With vdW-DF, we obtain for ZrTaNbN (P4mm) a calculated band gap of 0.0 eV.